Calculated properties

Calculations on K2PtTe2 (Immm) with DD-r²SCANH with spin-orbit coupling yield a difference between the lowest direct and fundamental band gaps (E_dir − E_g) in DD-r2SCANH of 0.59 eV. With r²SCAN+rVV10, we obtain for InTeI (P21/c) an electron density-of-states effective mass of 0.87 m_e, an electron effective mass in the lightest direction of 0.43 m_e, an electron effective mass in the heaviest direction of 2.25 m_e, an energy of the next band above the CBM at the same k-point, relative to the CBM of 0.11 eV, a density of states effective mass of holes m_dh of 1.24 m_e and a minimum eigenvalue of the hole effective-mass tensor of 0.62 m_e. With phonons alone in PBEsol, at 300 K, we obtain for AcRhIn5 (P4/mmm) an electron mean free path λ (300 K) of 11.9 nm. Calculations on SrMg2As2 (P-3m1) with r²SCAN+rVV10 yield a mean atomic volume of 24.8 Å^3/atom.